First-principles data

a T-phase (P42/nmc) Hf<sub>0.5</sub>Zr<sub>0.5</sub>O<sub>2</sub> (101) film with 6 layers of metal ions and vacuum on both sides (orientation indexed in a 3.6 × 3.6 × 5.2 Å cell, Hf/Zr plane-by-plane ordering, bare, Ca_Hf (1) with V_O (1) per 45 Å² cell, dopants in the middle of the film) was studied in r²SCAN+rVV10 (remark: not checked against measurements; the doped film is only metastable), where its mean effective coordination number of Ca equals 7.7, its mean bond length of Ca equals 2.391 Å, its mean Bader charge of Ca equals 1.60 e, its shortest distance from Ca to O vacancy equals 4.08 Å and its mean change in the bond vectors far from the dopants equals 0.14 Å.